First-principles data

## clean TiN (100) facet, MoOCl4 adsorbed on a full inhibitor layer of pyridine (bound by pyridine → C5H4N* + ½ H2; 4.5 per nm²), less one molecule per cell,, 10 Pa gas pressure, 1.78 nm² cell
transition-state theory on r²SCAN+rVV10 results
remark: not checked against measurements; with estimated vibrations
log10 of the equilibrium fractional coverage of the molecular (non-dissociated) precursor state at 400 °C, ignoring its reactions: 0.0

## amorphous SiO2 with 4.1 OH/nm², H2 adsorbed on a full inhibitor layer of (diethylamino)trimethylsilane (bound by SiMe3(NEt2) + H* → SiC3H9* + C4H11N; 2.8 per nm²), 10 Pa gas pressure, 1.45 nm² cell
transition-state theory on rev-vdW-DF2//r²SCAN+rVV10 results
remark: r2SCAN+rVV10 missed its lab check on layers' densities and losses; one patch of a glass that a learned potential made; the slab has a lower form
log10 of the equilibrium fractional coverage of the molecular (non-dissociated) precursor state at 250 °C, ignoring its reactions: -6.4

## amorphous HfO2 with 6.7 OH/nm², tetrakis(dimethylamido)hafnium adsorbed on a full inhibitor layer of aniline (bound by aniline + OH* → C6H6N* + H2O; 4.2 per nm²), 10 Pa gas pressure, 1.19 nm² cell
transition-state theory on HSE06-D3(BJ)//r²SCAN+rVV10 results
remark: not checked against measurements; one patch of a glass that a learned potential made; with estimated vibrations
log10 of the equilibrium fractional coverage of the molecular (non-dissociated) precursor state at 250 °C, ignoring its reactions: -8.4

## a-Si3N4 surface bearing 4.3 NH2 groups and 4.3 NH groups per nm², tetrakis(dimethylamido)molybdenum adsorbed, 10 Pa gas pressure, 1.16 nm² cell
transition-state theory on r²SCAN+rVV10 results
remark: not checked against measurements; one patch of a glass that a learned potential made; the reference surface relaxed to a lower form; the slab has a lower form
log10 of the equilibrium fractional coverage of the molecular (non-dissociated) precursor state at 250 °C, ignoring its reactions: -7.4